tetragonal Fe11Co5 (P4/mmm, No. 123) by r2SCAN meta-GGA → ρλ figure of merit along the worst transport axis 11.2 ×10⁻¹⁶ Ω m², degree of spin polarization of the current 76 %
CaAgAu2Ga (I-4m2) by r2SCAN meta-GGA → ρλ figure of merit along the worst transport axis 14.1 ×10⁻¹⁶ Ω m²
Ni2Pt (Pm) by r2SCAN meta-GGA → ρλ figure of merit along the worst transport axis 9.21 ×10⁻¹⁶ Ω m², degree of spin polarization of the current 33 %
Sr3RhZn2 (Pnma) by r2SCAN meta-GGA → ρλ figure of merit along the worst transport axis 60.9 ×10⁻¹⁶ Ω m²
tetragonal V5Pd4Pt (P4/mmm, No. 123) by r2SCAN meta-GGA → ρλ figure of merit along the worst transport axis 10.3 ×10⁻¹⁶ Ω m²
tetragonal Au5Zn (P4/mmm, No. 123) by r2SCAN meta-GGA → ρλ figure of merit along the worst transport axis 10.5 ×10⁻¹⁶ Ω m²
tetragonal LaPtGa3 (I-4m2, No. 119) by r2SCAN meta-GGA → ρλ figure of merit along the worst transport axis 15.1 ×10⁻¹⁶ Ω m²
tetragonal MgZr3Pd4 (I4/mmm, No. 139) by r2SCAN meta-GGA → ρλ figure of merit along the worst transport axis 13.8 ×10⁻¹⁶ Ω m²
tetragonal CaPt2AlSn (P4/nmm, No. 129) by r2SCAN meta-GGA → ρλ figure of merit along the worst transport axis 31.1 ×10⁻¹⁶ Ω m²
monoclinic Ni2Bi3Te (C2/m, No. 12) by r2SCAN meta-GGA → ρλ figure of merit along the worst transport axis 44.3 ×10⁻¹⁶ Ω m²
tetragonal Zn5Al4 (I4/mmm, No. 139) by r2SCAN meta-GGA → ρλ figure of merit along the worst transport axis 7.20 ×10⁻¹⁶ Ω m²
hexagonal LaIr3AuB (P6/mmm, No. 191) by r2SCAN meta-GGA → ρλ figure of merit along the worst transport axis 17.8 ×10⁻¹⁶ Ω m²